DFT results

| crystal | case | functional | remark | ΔV (electrostatic potential averaged over atomic sites, layer 2 − layer 1, counted from the bottom) [mV] | ΔV (electrostatic potential averaged over atomic sites, layer 3 − layer 2, counted from the bottom) [mV] | ΔV (electrostatic potential averaged over atomic sites, layer 4 − layer 3, counted from the bottom) [mV] | ΔV (electrostatic potential averaged over atomic sites, layer 5 − layer 4, counted from the bottom) [mV] | ΔV (electrostatic potential averaged over atomic sites, layer 6 − layer 5, counted from the bottom) [mV] |
|---|---|---|---|---|---|---|---|---|
| AbA/BcB/CaC/AbA/CaC/AbA-stacked 6-layer WSe2 | stacking written from the bottom layer up, anion sites capitalized | HSE06 on r2SCAN+rVV10 geometries | not checked against measurements | -37.1 | -45.9 | -45.0 | 43.9 | -51.5 |